First-principles data

formula & space group & system & functional & remark & result \\
\hline
HgZn2Se3 & Imm2 & - & PBEsol & - & computed direct band gap 0.299 eV \\
Sc3PtIn2 & P4/mmm & - & PBEsol & - & bulk elastic modulus 80 GPa \\
Ba3CaSn2Bi2 & Fmmm & - & HSE06 & - & computed band gap 0.00 eV \\
Hf2VS2Se3Te & Cm & - & optPBE-vdW & - & magnetic moment 0.14 μB/atom \\
ZrSe & P-6m2 & on the lattice of ZrTe & HISS & without LO-TO splitting & maximum zone-center phonon frequency (no LO-TO splitting) 182 cm^-1 \\
YZn3P3 & P63/mmc & - & r2SCAN & - & atomic volume 19.3 Å³/atom \\
ZrGe2O6 & P-31m & - & evGW0@PBEsol & - & computed direct band gap 6.041 eV \\
HfSn3S6Se2 & C2/m & - & AK13 & doubtful & hole effective mass (harmonic mean over directions) 1.114 m₀ \\
TiMoSTe3 & Cm & - & r2SCAN+rVV10 & - & lattice parameter a 6.134 angstrom; lattice parameter b 3.543 angstrom; unit cell dimension c 13.62 angstrom; mass per unit volume 6.267 g cm⁻³; ⟨dNN⟩ 2.635 angstrom; average distance from Mo to its 6 nearest neighbors 2.721 angstrom \\
Cr2GaB & P63/mmc & - & PBEsol & - & lowest q = 0 optical phonon frequency ν_opt (minus sign if imaginary) 106.3 cm^-1 \\
BaPdAgIn & R3m & - & WC & - & formation enthalpy -0.46 eV per atom \\
TaTi2Mo5 & I4/mmm & - & HISS & without LO-TO splitting & maximum zone-center phonon frequency (no LO-TO splitting) 309 cm^-1 \\